Calculated properties

rhombohedral LuOH in R-3m was studied in r2SCAN meta-GGA, where its mean electron effective mass equals 0.72 m_e. rhombohedral Ga3ScO6 in R-3 was studied in GW (G0W0@HSE06), where its calculated smallest direct gap equals 5.225 eV. Within SevenNet-l3i5 (machine-learned potential), orthorhombic Ba2HfTiRh2P4 in C222 is found to have a shear modulus (Hill average) of 26.63 GPa, a Young's modulus (Hill average) of 71.54 GPa, a highest zone-centre vibration of the computed cell of 330.4 cm⁻¹, an energy of mixing from BaTiRhP2 and BaHfRhP2 in the I-4m2 structure of -8.244 meV/atom, a Poisson's ratio (Hill average) of 0.343 and a longitudinal speed of sound in a polycrystal of 4.195 km/s. trigonal Hg4SiGe3Te4 in P3m1 was studied in DFT (PBEsol), where its volume equals 25.4 Å³/atom. tetragonal CsNa4CuO2Se in P4/mmm was studied in r2SCAN meta-GGA (remark: without LO-TO splitting), where its highest zone-center phonon frequency equals 661 cm-1. Within HSE06 hybrid DFT, rhombohedral InAl3As2Sb2 in R3m is found to have a transverse speed of sound in a polycrystal of 2.762 km/s and an elastic Debye temperature of 303.2 K. Within optB88-vdW, orthorhombic W2Cr3Mo in Amm2 is found to have a density of states within about 0.2 eV of the Fermi level of 0.687 states/eV per atom. Within r2SCAN meta-GGA, monoclinic K3Lu3Se4S2 in C2/m is found to have a volume of 27.2 Å³/atom. Within CHGNet 0.3.0 (machine-learned potential), monoclinic ZrVSi2O7 in C2 is found to have a volume of 12.2 Å³/atom. MgCuGa in I4mm was studied in MACE-MPA-0 (machine-learned potential) (remark: doubtful: it relaxed to a cell whose proportions differ from the given one's by over 8%), where its lowest optical phonon at the zone centre (negative if imaginary) equals 130.9 cm⁻¹. LaPdZn2Al in Imm2 was studied in PET-OMat-S (machine-learned potential) (remark: without LO-TO splitting), where its highest zone-center phonon frequency equals 250 cm-1. Within r²SCAN+D3(BJ), rhombohedral Sc2Se3 in R-3m is found to have a calculated smallest direct gap of 2.127 eV. Experimentally, Sc2Se3 (Fddd) has a band gap of 2.13 eV.